Computed values

Crystal & Space group & Method & Result \\
\hline
palladium chloride PdCl$_{3}$ & Immm, no. 71 & r2SCAN+rVV10 & crystallographic density D$_{x}$ 4.10 g/cm^3; energy relative to competing phases 38 meV atom⁻¹; cohesive energy (E$_{coh}$) 2.72 eV per atom \\
FeP$_{2}$O$_{7}$ & P2$_{1}$, no. 4 & r2SCAN+U & crystallographic density D$_{x}$ 2.82 g/cm^3 \\
Cs3LiPb4 & Pmn21 & r²SCAN & crystallographic density D$_{x}$ 5.16 g/cm^3; cohesive energy (E$_{coh}$) 2.18 eV per atom \\
lanthanum manganese nitride La$_{3}$MnN$_{5}$ & I4/mcm, no. 140 & GGA-PBE & crystallographic density D$_{x}$ 6.78 g/cm^3; energy relative to competing phases -71 meV atom⁻¹; cohesive energy (E$_{coh}$) 5.83 eV per atom; Fermi-level density of states 0.44 per eV per atom \\